Computed values

## α-cristobalite SiO2(101) surface with 4.9 single silanol groups per nm², band of the antisymmetric C-H stretch of CH3 bonded to O (4 modes per cell) at the reacting site after the step O-H* + Si(nPr)(OMe)3 → O-Si(nPr)(OMe)2* + MeOH, computational cell 1.6 nm² in area
PBEsol results
remark: not checked against measurements; the product may have lower forms; rough, from few k-points
infrared intensity (per cell, summed over both in-plane directions): 50 km/mol

## low-density non-crystalline InGaZnO4 (mass density 5.24 g/cm³), Ga atom (bonded to 4 O; 3.95 Å from the defect) at interstitial H (charge +1; as a hydroxyl; nearest metals Zn at 2.4 Å, In at 2.6 Å, In at 2.9 Å, In at 3.1 Å and Ga at 3.2 Å)
LAK on r2SCAN geometries results
remark: such values missed their lab check; a learned potential made the glass
quadrupole coupling C_Q of ⁷¹Ga: 18.6 MHz